With PBE, we obtain for NiPtAl in P-3m1 an enthalpy of formation of -0.68 eV per atom.
With r2SCAN+U, we obtain for Ba3Fe4WO12 in P312 an enthalpy of formation of -2.27 eV per atom.
With r2SCAN+U, we obtain for TbMnWO₆ in P2₁/c an enthalpy of formation of -2.70 eV per atom.
With HSE06, we obtain for cubic perovskite RbPbCl₃ an enthalpy of formation of -1.56 eV per atom.
With r2SCAN, we obtain for (H3O)CoBr3 in P63 an enthalpy of formation of -0.73 eV per atom.
Calculations on La₂MnPdO₆ in P2₁/c with r2SCAN+U yield an enthalpy of formation of -2.62 eV per atom.
Calculations on Heusler Fe₂TiGa with r2SCAN yield an enthalpy of formation of -0.19 eV per atom.
Calculations on MgPb₅ in Cmcm with r2SCAN yield an enthalpy of formation of 0.00 eV per atom.
Calculations on K₃Hg₂Sc₃O₈ in P1̄ with r2SCAN yield an enthalpy of formation of -2.37 eV per atom.
Calculations on AgBiTe₂ in R3m with r2SCAN+rVV10 yield an enthalpy of formation of -0.17 eV per atom.
Calculations on Cs₂CaScBr₆ in P6̄m2 with r2SCAN+rVV10 yield an enthalpy of formation of -2.08 eV per atom.
With r2SCAN+U, we obtain for MnCrWO₆ in C2 an enthalpy of formation of -2.10 eV per atom.